Crystal & Space group & Theory & Average band spin splitting at the Fermi energy calculated with r2SCAN [meV] \\
\hline
Ca₂PtInGaAs₃ & P3̄m1 & symmetry alone (an inversion centre) & 0.000 \\